DFT (PBEsol) run on WSeTe, sheet finished: a = 3.376 angstrom, unit-cell parameter b = 5.824 angstrom, ⟨dNN⟩ = 2.584 angstrom, vertical distance between the top and bottom atoms = 3.764 angstrom, shortest bond length from W to its first coordination sphere = 2.523 angstrom, longest center-to-vertex distance in the W coordination polyhedron = 2.709 angstrom
DFT (PBEsol) run on Ga4Al2PAs5 [Cm] finished: a = 20.67 angstrom, unit-cell parameter b = 3.986 angstrom, cell parameter along the c axis = 6.893 angstrom, mass density = 4.577 g cm⁻³, ⟨dNN⟩ = 2.423 angstrom, ∠(a, c) of the conventional cell = 109.4 deg
DFT (PBE) run on Na3NbO8 (sodium niobium oxide) [I-42m, No. 121], -2% biaxial strain in the (001) plane finished: a = 6.091 angstrom, cell parameter along the c axis = 8.320 angstrom, mass density = 3.119 g cm⁻³, ⟨dNN⟩ = 1.750 angstrom, shortest bond length from Na to its first coordination sphere = 2.282 angstrom, longest center-to-vertex distance in the Na coordination polyhedron = 2.362 angstrom
DFT (PBEsol) run on ordered Ba0.5Ca0.5TiO3 [Imm2, No. 44], +2% biaxial strain in the (100) plane finished: a = 5.511 angstrom, unit-cell parameter b = 7.958 angstrom, cell parameter along the c axis = 5.761 angstrom, mass density = 4.852 g cm⁻³, ⟨dNN⟩ = 2.016 angstrom, shortest bond length from O to its first coordination sphere = 1.845 angstrom
DFT (PBEsol) run on Ba2SrSi6 (barium strontium silicide) [P-3m1, No. 164] finished: a = 4.021 angstrom, cell parameter along the c axis = 15.43 angstrom, mass density = 4.080 g cm⁻³, ⟨dNN⟩ = 2.683 angstrom
DFT (PBE) run on CsInTi2O6 (cesium indium titanium oxide) [I-42m, No. 121], at 4 GPa finished: a = 5.560 angstrom, cell parameter along the c axis = 7.881 angstrom, mass density = 5.991 g cm⁻³, ⟨dNN⟩ = 2.104 angstrom, average nearest-neighbor distance at the 12-coordinate Cs site = 2.821 angstrom
DFT (PBE) run on wurtzite zinc telluride finished: a = 4.360 angstrom, cell parameter along the c axis = 7.174 angstrom, mass density = 5.426 g cm⁻³, ⟨dNN⟩ = 2.675 angstrom, shortest bond length from Zn to its first coordination sphere = 2.675 angstrom, longest center-to-vertex distance in the Zn coordination polyhedron = 2.682 angstrom; vs measured: a = 4.31, c = 7.09 Å (wurtzite, 298 K); ZnTe (cubic, F-43m): density 5.636 g/cm³ (single crystal, 298 K)
DFT (PBEsol) run on alpha-tellurium dioxide finished: a = 4.821 angstrom, cell parameter along the c axis = 7.447 angstrom, mass density = 6.125 g cm⁻³, ⟨dNN⟩ = 1.918 angstrom, shortest interatomic distance involving Te = 1.918 angstrom; vs measured: a = 4.81, c = 7.613 Å (paratellurite, tetragonal), density 5990 kg/m³, or 5.99 g/cm³ (tetragonal 422)
DFT (PBE) run on ordered SnS0.5Te0.5 [P4/mmm, No. 123], at 2 GPa finished: a = 4.288 angstrom, cell parameter along the c axis = 6.100 angstrom, mass density = 5.879 g cm⁻³, ⟨dNN⟩ = 3.032 angstrom, shortest bond length from S to its first coordination sphere = 3.032 angstrom, longest center-to-vertex distance in the S coordination polyhedron = 3.050 angstrom
DFT (PBEsol) run on LaFeSi (lanthanum iron silicide) [P4/nmm, No. 129], +0.5% uniaxial strain along [110] finished: a = 4.055 angstrom, cell parameter along the c axis = 7.006 angstrom, mass density = 6.423 g cm⁻³, ⟨dNN⟩ = 2.533 angstrom, shortest bond length from La to its first coordination sphere = 2.984 angstrom, longest center-to-vertex distance in the La coordination polyhedron = 3.289 angstrom; vs measured: unstrained LaFeSi (Cu2Sb type, P4/nmm): a = 4.052, c = 7.179 Å
DFT (PBEsol) run on ordered AlTa0.5Nb0.5O4 [Cm, No. 8] finished: a = 12.15 angstrom, unit-cell parameter b = 3.775 angstrom, cell parameter along the c axis = 6.462 angstrom, mass density = 5.362 g cm⁻³, ⟨dNN⟩ = 1.863 angstrom, ∠(a, c) of the conventional cell = 107.8 deg
PBE+U run on Cs3Mn2NiO6 [P1] finished: a = 6.877 angstrom, unit-cell parameter b = 8.391 angstrom, cell parameter along the c axis = 8.596 angstrom